First-principles data

Zr3TiS4Se4, sheet by DFT (PBEsol) → ionization energy 5.59 eV
tetragonal Ru3CoAl4 in I4/mmm, (100) slab, 6.2 Å thick film by PBEsol+SOC (remark: doubtful: it includes the strain energy of another functional's geometry) → E_surf 2.54 J/m^2
monoclinic Sr2SnS3 in C2/c, (001) slab, 11.9 Å thick film by optB88-vdW (remark: doubtful: it includes the strain energy of another functional's geometry) → E_surf 0.63 J/m^2
orthorhombic RuRhPtAl3 in Amm2, (010) slab, 4.2 Å thick film by r²SCAN+SOC (remark: doubtful: it includes the strain energy of another functional's geometry) → E_surf 2.23 J/m^2